[r2SCAN + spin-orbit coupling] monoclinic ordered Sc2Te2.5S0.5 (C2/m), p-type transport (remark: The undoped crystal's own electrons and holes change the coefficient by 10 μV/K or more up to 10²¹ per cm³ at 300 K, up to 10²¹ at 600 K and up to 10²¹ at 900 K, and the second set's often at heavier doping and lower temperature too. Those values, of which some even have their sign reversed, hang on the overlap, and on giving electrons and holes the same relaxation time. r2SCAN can close a real gap): thermopower S with 1e+18 carriers/cm³ at 300 K = 11 μV/K, thermopower S with 1e+19 carriers/cm³ at 300 K = 11 μV/K, thermopower S with 1e+20 carriers/cm³ at 300 K = 11 μV/K, thermopower S with 1e+21 carriers/cm³ at 300 K = 11 μV/K
[r2SCAN] monoclinic ordered In0.75Al0.25N (Cm), XPS In 3d signal, reference: indium, in space group 139: BE relative to the VBM = 442.99 eV, chemical shift of the core level = -0.91 eV, initial-state core-level shift = -2.05 eV, final-state contribution to the core-level shift = 1.13 eV
[r2SCAN] triclinic ordered CuIn0.5Al0.5Se1.5S0.5 (P1): largest squared electromechanical coupling factor for thickness-shear vibration = 0.7 %, maximum e31,f = 0.16 C m⁻², max. energy harvesting FoM = 0.3 GPa
[r2SCAN] orthorhombic NpO2(IO3) (Pna21) (remark: without LO-TO splitting): top zone-centre optical mode = 838 cm^-1
[r2SCAN and r2SCAN+rVV10] Sr3BiN (P63/mmc): total (electronic + ionic) dielectric constant = 23
[r2SCAN + spin-orbit coupling] cubic BaIrP (P213), p-type transport (remark: The undoped crystal's own electrons and holes change the coefficient by 10 μV/K or more up to 10²¹ per cm³ at 300 K, up to 10²¹ at 600 K and up to 10²¹ at 900 K, and the second set's often at heavier doping and lower temperature too. Those values, of which some even have their sign reversed, hang on the overlap, and on giving electrons and holes the same relaxation time. r2SCAN can close a real gap. HSE06 gives these bands no gap): (PF/τ)_max (300 K) = 0.023 ×10¹⁰ W/(m K² s), (PF/τ)_max (600 K) = 0.37 ×10¹⁰ W/(m K² s), (PF/τ)_max (900 K) = 0.99 ×10¹⁰ W/(m K² s)
[r2SCAN] hexagonal iridium (Ir) (P63/mmc): ħω_p = 8.9 eV, r.m.s. band velocity at the Fermi level = 0.67 ×10⁶ m/s, ω_log = 17 meV, ħω̄_2 = 18 meV, λ⟨(ħω)²⟩ = 160 meV², median phonon energy weighted by α²F(ω)/ω = 17 meV
[r2SCAN and r2SCAN+rVV10] orthorhombic arsenic pentaselenide (As2Se5) (Fdd2): refractive index for polarisation parallel to the a-axis = 2.651, index of refraction for b-polarized light = 2.465, refractive index nc (E ∥ c) = 2.455 [lab value: As2Se5 (amorphous, glass): refractive index 2.653 (at 5000 nm)]
[r2SCAN] changoite (Na2Zn(SO4)2·4H2O): square root of the per-axis mean-square displacement (MSD) of Na at 0 K = 0.069 Å, square root of the per-axis mean-square displacement (MSD) of Zn at 0 K = 0.047 Å, square root of the per-axis mean-square displacement (MSD) of H at 0 K = 0.137 Å, square root of the per-axis mean-square displacement (MSD) of S at 0 K = 0.046 Å, square root of the per-axis mean-square displacement (MSD) of O at 0 K = 0.068 Å
[r2SCAN] K2TiO3 (Cmcm), at 300 K: phonon frequency at 50% of cumulative κ_lat (grain size 100 nm) = 283 cm^-1, phonon frequency at 90% of cumulative κ_lat (grain size 100 nm) = 516 cm^-1
[r2SCAN] hexagonal Zn2In2O5 (P63/mmc): electron Fröhlich parameter αe = 1.07, polaron binding energy for electrons = 59 meV, polaron effective mass m*p (electron) = 0.24 m₀, effective longitudinal optical phonon frequency = 54 meV
[r2SCAN] Ba7Cl2F12 (P-6) (remark: signs depend on the cell's orientation): Pockels tensor component r11 (electronic part) = -0.09 pm/V, Pockels tensor component r22 (electronic part) = -0.05 pm/V